Compound & Space group & System & Theory & Remark & Result \\
\hline
intermetallic Mo4Ni3 & Cmmm & iron-on-molybdenum substitution (15-fold site), 1 of 16 replaced & LDA & doubtful: the cells may be in different spin or electronic states, so their differences needn't come from the stated change & DOS within ~0.4 eV of EF 1.146 states/eV per atom \\
RuO2 (ruthenium oxide) & P42/mnm & arsenic-on-ruthenium substitution, 1 of 8 replaced & r2SCAN+D3(BJ)-ATM & - & DOS within ~0.4 eV of EF 0.541 states/eV per atom \\
intermetallic Ca2Rh & I4/mcm & - & N12 & - & DOS within ~0.4 eV of EF 0.607 states/eV per atom \\
Nb7V & I4/mmm & Zr substituting for V, 1 in 4 & BEEF-vdW & - & DOS within ~0.4 eV of EF 1.512 states/eV per atom \\
La2Ni3AlGe4 (lanthanum nickel aluminum germanide) & P-4m2 & - & MVS & - & DOS within ~0.4 eV of EF 0.391 states/eV per atom \\
Pt5SiBi & P4/mmm & neutral platinum vacancy (11-fold site), 28-site supercell & r2SCAN & - & DOS within ~0.4 eV of EF 0.398 states/eV per atom \\
CaAg3Ga3 & P21/m & - & HSE06 & - & DOS within ~0.4 eV of EF 0.310 states/eV per atom \\
Hf3Zn3N & Fd-3m & Sb substituting for Hf, 1 in 12 & rev-vdW-DF2 & - & DOS within ~0.4 eV of EF 0.506 states/eV per atom \\
intermetallic CoNiCu5 & C2/c & - & PBEsol & - & DOS within ~0.4 eV of EF 0.838 states/eV per atom; spin polarisation near the Fermi level -52.02 %; largest atomic spin magnetic moment 1.464 μB; mixing energy relative to Co2Cu5 and Ni2Cu5 in the Immm structure 14.54 meV per atom \\
Ni3PdAl4Pb4 & P-43m & - & PBEsol & - & DOS within ~0.4 eV of EF 0.348 states/eV per atom \\
SrCrNiP2 & I-4m2 & - & r2SCAN & - & DOS within ~0.4 eV of EF 0.608 states/eV per atom \\
intermetallic FeSn2 & I4/mcm & niobium-on-iron substitution, x_Nb = 25% & PBEsol+SOC & not the ground state & DOS within ~0.4 eV of EF 0.710 states/eV per atom; total spin moment per cell 4.723 μB; largest atomic spin magnetic moment 2.099 μB; magnitude of the largest atomic orbital magnetic moment 0.085 μB \\
CaMgRu2O6 (calcium magnesium ruthenium oxide) & P312 & - & LDA & not the ground state & DOS within ~0.4 eV of EF 0.561 states/eV per atom; largest atomic spin magnetic moment 0.000 μB \\
AlB2-type NbB2 & - & platinum-on-niobium substitution, 1 of 8 replaced & OFR2 & - & DOS within ~0.4 eV of EF 0.308 states/eV per atom \\
Ta3W & R-3m & neutral H interstitial, 32-atom cell & HSE12 & - & DOS within ~0.4 eV of EF 0.764 states/eV per atom \\
δ′-Ti2N & I41/amd & niobium-on-titanium substitution, 1 of 20 replaced & r2SCAN & - & DOS within ~0.4 eV of EF 0.466 states/eV per atom \\
intermetallic ZrW2 & P63/mmc & - & LDA (VWN) & - & DOS within ~0.4 eV of EF 0.620 states/eV per atom \\
YRhAu2 & P4/mmm & - & HISS & - & DOS within ~0.4 eV of EF 0.144 states/eV per atom \\
ScMn6Ge6 (scandium manganese germanide) & P6/mmm & arsenic-on-germanium substitution (site 3 of 3), 1 of 18 replaced & r2SCAN & - & DOS within ~0.4 eV of EF 0.384 states/eV per atom; spin polarisation near the Fermi level -10.70 %; total spin moment per cell 38.22 μB; largest atomic spin magnetic moment 2.475 μB \\
intermetallic YAu2Ga2 & I4/mmm & - & r2SCAN & - & DOS within ~0.4 eV of EF 0.435 states/eV per atom \\
intermetallic Mg8ScPt6 & R-3 & neutral platinum vacancy, 30-site supercell & HSE06 & - & DOS within ~0.4 eV of EF 0.331 states/eV per atom \\
intermetallic MgZnGaAl2 & I4mm & indium-on-aluminum substitution, 1 of 10 replaced & PBEsol & - & DOS within ~0.4 eV of EF 0.240 states/eV per atom \\
intermetallic NbCoAl & I4mm & - & LDA (VWN) & - & DOS within ~0.4 eV of EF 0.946 states/eV per atom; largest atomic spin magnetic moment 0.000 μB \\
TiIrCuAl6 & P4mm & - & LDA & - & DOS within ~0.4 eV of EF 0.430 states/eV per atom \\
LaZnSi & P-6m2 & Li substituting for Zn, 1 in 8 & PBEsol & - & DOS within ~0.4 eV of EF 0.663 states/eV per atom \\
MoSi2-type PdTi2 & - & bismuth-on-palladium substitution, 1 of 9 replaced & HSE06 & - & DOS within ~0.4 eV of EF 0.495 states/eV per atom \\
intermetallic VAgGa & P4/nmm & - & r2SCAN+rVV10 & - & DOS within ~0.4 eV of EF 0.449 states/eV per atom \\
Zr3SnTe8 & P63mc & neutral Sn interstitial, 24-atom cell & PBEsol & - & DOS within ~0.4 eV of EF 0.412 states/eV per atom \\
ordered Hf3Co2Si1.5Ge1.5 & Amm2 & - & r2SCAN & - & DOS within ~0.4 eV of EF 0.679 states/eV per atom; mixing energy relative to Hf3Co2Si3 and Hf3Co2Ge3 in the Cmcm structure 3.917 meV per atom \\
Mo5Si3 (molybdenum silicide) & C2/c & gallium-on-silicon substitution (next to 8 Mo and 2 Si), 1 of 12 replaced & r2SCAN & - & DOS within ~0.4 eV of EF 0.598 states/eV per atom \\
intermetallic Sr4Ag & R-3m & palladium-on-silver substitution, 1 of 7 replaced & PBEsol & - & DOS within ~0.4 eV of EF 0.946 states/eV per atom \\
ordered Hf0.5Zr0.25Ti0.25N & P4/mmm & - & MGGAC & - & DOS within ~0.4 eV of EF 0.370 states/eV per atom \\